At the DFT-HSE06 level, O substituting for N (site 2 of 3) in Mg3CrN4 in Pmn21 (1 in 16) shows a lattice parameter a of 6.534 angstrom, a b of 5.686 angstrom, a unit-cell edge length c of 5.121 angstrom, a mean dopant–nearest-neighbour distance of 1.846 angstrom and an atomic volume change ΔΩ/Ω0 of -0.050 %.
At the DFT-r2SCAN level, lead on the indium site (site 2 of 3) in In₃Al₃P₅As in P1, #1 (1 in 6) shows a lattice parameter a of 4.046 angstrom, a b of 7.071 angstrom, a unit-cell edge length c of 10.74 angstrom, a ⟨d⟩ from the doped site to its 4 NNs of 2.699 angstrom and an atomic volume change ΔΩ/Ω0 of 1.499 %.